{"formula": "AlPt₂SbTi₂", "sg": "I-42d, tetragonal", "xc": "DFT (r2SCAN)", "energy above hull [meV/atom]": 0.0, "cohesive energy [eV/atom]": 5.48, "density [g/cm³]": 9.33, "formation energy with spin-orbit coupling [eV/atom]": -0.998}
{"formula": "Ir₃La₄", "sg": "R-3m, rhombohedral", "xc": "DFT (r2SCAN)", "volume [Å³ per atom]": 25.9}
{"formula": "NiPd₂Pt₉", "sg": "P4/mmm, tetragonal", "xc": "DFT (r2SCAN)", "mean Bader charge (Ni) [e]": 0.58, "mean Bader charge (Pd) [e]": 0.18, "mean Bader charge (Pt) [e]": -0.10}
{"formula": "C₁₇H₂₃Cl₂N₃O₂Zn", "sg": "P1, triclinic", "xc": "hybrid DFT (HSE06)", "calculated least direct gap [eV]": 3.99, "calculated band gap with spin-orbit coupling [eV]": 3.82}
{"formula": "Ti₃Zr₄", "sg": "P6₃/m, hexagonal", "xc": "DFT (r2SCAN)", "nearest neighbours (Zr–Ti) [Å]": 2.95}
{"formula": "Ca₂CuIr", "sg": "P4/mmm, tetragonal", "xc": "DFT (r2SCAN)", "states at Fermi level with spin-orbit coupling [per eV per atom]": 0.28, "cohesive energy with spin-orbit coupling [eV/atom]": 3.72}
{"formula": "INdS", "sg": "R-3m, rhombohedral", "xc": "r²SCAN+rVV10 shifted to the HSE06 gap", "remark": "4f levels left out", "onset of direct absorption at 1 per μm [eV]": 3.61, "calculated onset above band gap [eV]": 0.34, "onset of direct absorption at 10 per μm [eV]": 4.16, "direct absorption at 589 nm [per μm]": 0.00, "efficiency of an ideal solar cell 0.5 μm thick by direct absorption [%]": 0.7}
{"formula": "Ca2AgAuP2", "sg": "P-6m2", "xc": "DFT (r2SCAN)", "nearest neighbours (Ag–P) [Å]": 2.48, "nearest neighbours (Au–P) [Å]": 2.48, "nearest neighbours (Ca–Au) [Å]": 3.16}